Computed values

[MACE-MPA-0 (machine-learned potential)] RhPd3Ca2Ge2P2 (#5): VRH shear modulus G = 32.06 GPa, Young's modulus E in the Hill approximation = 85.81 GPa, highest phonon frequency at q = 0 for the cell used in the calculation = 259.7 cm⁻¹, ΔE_mix vs. I4mm CaRh2GeP and I4mm CaPd2GeP = 19.66 meV/atom, ν (Hill average) = 0.338, polycrystalline P-wave velocity = 4.448 km/s
[HISS] In2Pd(111) surface (#225), 11.0-Å-thick slab (remark: doubtful): electronic DOS in a window of about ±0.2 eV centered on the Fermi energy = 0.518 states/eV per atom